## NbNi in Pmma
HSE06 results
lowest optical phonon at the zone centre (negative if imaginary): -44.16 cm⁻¹